Simulation summary

PBEsol gives P42/nmc tetragonal ZrO$_2$ containing 6.25% tin on the metal sites (cell and ions relaxed to zero stress, single Zr$_{30}$Sn$_2$O$_{64}$ SQS cell) (remark: not checked against measurements) a direction-averaged optical permittivity of 5.56.
PBEsol gives tetragonal (P42/nmc) ZrO2 with Ca on 3.12% of the cation sites and compensating vacancies on 1.56% of the O sites (clamped to the polar phase's (001) plane at -3% biaxial strain, in its own lowest orientation, one quasi-random Zr31CaO63 cell) (remark: not checked against measurements) a direction-averaged optical permittivity of 5.51.